First-principles data

Calculations on BaSr3Ca4 (space group No. 71) with r2SCAN yield a states at the Fermi level of 0.75 per eV per atom.